DFT results

Q: What does r2SCAN+rVV10 with HSE06 band edges give for the point defect Cl_O in WO(P2O7) in C2/m, no. 12 (atomic position 4i: 0.01, 0, 0.76) (remark: further charges may be stable)?
A: The FWHM at room temperature of the luminescence from hole capture by a centre of charge 0 is 0.67 eV.

Q: What does r2SCAN with HSE06 band edges give for the point defect Vac_Sn in SrSnO3 in Cmcm, no. 63?
A: The unpaired electron count at charge +2 is 0.00, the unpaired electron count at charge +1 is 1, the unpaired electron count at charge 0 is 0.00, the unpaired electron count at charge -1 is 1, the unpaired electron count at charge -2 is 0.00 and the unpaired electron count at charge -3 is 1.

Q: What does r2SCAN give for an olivine-type NaHoGeO4(010) slab (top layer half a plane of Na, then O)?
A: The surface energy σ is 1.0 J/m2.

Task: estimate the PBE0 result for the N_O–Si_La pair in hexagonal La2O3.
Answer: metastable (0/−) defect level above the top of the valence band 5.17 eV and metastable (−/2−) defect level above the top of the valence band 5.11 eV

Task: estimate the r2SCAN+rVV10 with HSE06 band edges result for the point defect Sn_S in HfSnS3 in Pnma, no. 62 (Wyckoff 4c, x = 0.17, y = 0.25, z = 0.49, in the chemical potential limit that most favors the defect) (remark: further charges may be stable).
Answer: defect formation energy at the valence band maximum (q = -2) 5.15 eV

Q: What does r2SCAN+rVV10 give for MnPtTe4 in C2/m?
A: The calculated monolayer band gap is 0.10 eV, the calculated lowest single-layer direct bandgap is 0.31 eV and the calculated monolayer bandgap with SOC is 0.00 eV.

Q: What does r2SCAN with HSE06 band edges give for the point defect Al_Si in Y2SiO5 in P2_1/c, no. 14 (remark: further charges may be stable)?
A: The unpaired electron count at charge 0 is 1 and the unpaired electron count at charge -1 is 0.00.

Q: What does r2SCAN with HSE06 band edges give for the point defect H_i in InNbO4 in P2/c, no. 13 (at the chemical potential limit most favorable to the defect) (remark: further charges may be stable)?
A: The defect formation energy at the valence band maximum (q = +1) is -2.46 eV, the defect formation energy at the valence band maximum (q = 0) is 1.69 eV and the defect formation energy at the valence band maximum (q = -1) is 6.77 eV.

Task: estimate the r2SCAN result for a Zr5N2(100) slab in C2/c, no. 15 (top layer Zr, then N).
Answer: vertical relaxation of surface zirconium (negative towards the centre of the slab) -0.27 Å

Task: estimate the r2SCAN with HSE06 band edges result for Sb vacancy in wurtzite-derived Mg2SbN3 in Cmc21 (in equilibrium with the phases into which the crystal would decompose).
Answer: defect formation energy at mid-gap 3.01 eV

Task: estimate the r2SCAN result for an electron trapped by its own lattice distortion in ZrCoBi in F-43m, no. 216 (remark: no self-trapped carrier was found).
Answer: stabilisation energy of the self-trapped state 0.00 eV

Task: estimate the r2SCAN result for a disordered solid solution of Ti2.25V0.75B4 in Immm, no. 71.
Answer: mean atomic volume 9 Å3/atom

Q: What does r2SCAN with HSE06 band edges give for S vacancy in La5O2NS4 in C2/m (site 4i at 0.34 0 0.76) (remark: further charges may be stable)?
A: The FWHM at room temperature of the luminescence from hole capture by a centre of charge +1 is 0.43 eV.

Task: estimate the r2SCAN+rVV10 result for CoRuSe2 in P-4m2.
Answer: exfoliation energy 27.0 meV/Å², layer exfoliation energy (ΔE_exf) 96 meV per atom, monolayer DOS at E_F 0.36 per eV per atom, work function of the layer 4.05 eV and layer thickness between outermost atomic planes 2.84 Å

Task: estimate the HSE06 result for C on Si's site next to P on Si's site in diamond cubic Si in Fd-3m.
Answer: (+/0) defect level above the top of the valence band 0.63 eV, (+/0) defect level below the bottom of the conduction band 0.51 eV, (0/−) defect level above the top of the valence band 0.86 eV and (0/−) defect level below the bottom of the conduction band 0.28 eV

Q: What does r2SCAN give for a self-localized hole in Sr2ZnSi2O7 in P-42_1m, no. 113?
A: The stabilisation energy of the self-trapped state is 0.59 eV, the energy level above the valence band maximum is 1.62 eV and the structural distortion energy ΔE_dist is 1.03 eV.